First-principles data

When GaTa<sub>8</sub>P<sub>3</sub> in P422 is calculated with r²SCAN, the density of states within about 0.4 eV of the Fermi level is 0.515 states/eV per atom.